| Formula | Space group | Case | Method | Remark | Result |
|---|---|---|---|---|---|
| Fe3Al | Fm-3m | Pt substituting for Fe (next to 4 Al and 4 Fe), 16.7% Pt | DFT (PBEsol) | - | density of states within about 0.4 eV of the Fermi energy 0.731 states/eV per atom; spin polarization around the Fermi energy -25.65 %; total spin moment per cell 10.39 μ_B; maximum atom-resolved spin moment 2.528 μ_B |
| BaAuCu | P-6m2, no. 187 | silver on the gold site, substitution level 1/8 | DFT (PBEsol) | doubtful | density of states within about 0.4 eV of the Fermi energy 0.410 states/eV per atom |
| YCo2AlC | Cmcm | - | HSEsol | - | density of states within about 0.4 eV of the Fermi energy 0.372 states/eV per atom |
| HfZr2Ru3Ge2Si | Amm2, no. 38 | - | r2SCAN meta-GGA | - | density of states within about 0.4 eV of the Fermi energy 0.430 states/eV per atom |
| Ta3Nb4C3N4 | P3m1, no. 156 | sulfur on the nitrogen site (site 3 of 4), dopant: S, 25% | DFT-LDA | - | density of states within about 0.4 eV of the Fermi energy 0.385 states/eV per atom |
| YIn3N4 | Pm-3m | neutral In vacancy, 32-atom cell | r2SCAN meta-GGA | - | density of states within about 0.4 eV of the Fermi energy 0.529 states/eV per atom |
| HfZrTaSe6 | Cm, no. 8 | - | HSE06+D3(BJ) | - | density of states within about 0.4 eV of the Fermi energy 0.255 states/eV per atom |
| LaNi3Zn2 | P6/mmm, no. 191 | - | MS-B86bl | - | density of states within about 0.4 eV of the Fermi energy 0.513 states/eV per atom |
| Mo4C3Si | Pmm2, no. 25 | boron on the carbon site (site 2 of 3), dopant: B, 8.33% | HSE06 hybrid DFT | - | density of states within about 0.4 eV of the Fermi energy 0.303 states/eV per atom |
| Rh2CoRu5Ni4 | Cm, no. 8 | - | r2SCAN meta-GGA | - | density of states within about 0.4 eV of the Fermi energy 1.191 states/eV per atom; spin polarization around the Fermi energy -7.13 %; maximum atom-resolved spin moment 1.980 μ_B |
| NbCo2 | Fd-3m, no. 227 | manganese on the niobium site, substitution level 1/8 | HSEsol | - | density of states within about 0.4 eV of the Fermi energy 0.522 states/eV per atom; spin polarization around the Fermi energy 1.69 %; total spin moment per cell 38.06 μ_B; maximum atom-resolved spin moment 4.057 μ_B |
| Fe2Pt2PdNi3 | C2/m, no. 12 | - | SOGGA | - | density of states within about 0.4 eV of the Fermi energy 0.957 states/eV per atom; spin polarization around the Fermi energy -55.67 %; maximum atom-resolved spin moment 3.064 μ_B |
| Heusler ZrRu2Sn | - | neutral vacancy on the tin sublattice, 32 atoms/cell | rev-vdW-DF2 | - | density of states within about 0.4 eV of the Fermi energy 0.643 states/eV per atom |
| CoNi2Sn4 | R-3m | Al substituting for Ni, 25% Al | r2SCAN meta-GGA | - | density of states within about 0.4 eV of the Fermi energy 0.514 states/eV per atom |
| SrGa2Al6 | P4/mmm, no. 123 | germanium on the aluminum site (site 2 of 3), substitution level 1/24 | r2SCAN meta-GGA | - | density of states within about 0.4 eV of the Fermi energy 0.404 states/eV per atom |
| L12 Ag3In | - | arsenic on the silver site, substitution level 1/24 | r2SCAN+D3(BJ) | - | density of states within about 0.4 eV of the Fermi energy 0.296 states/eV per atom |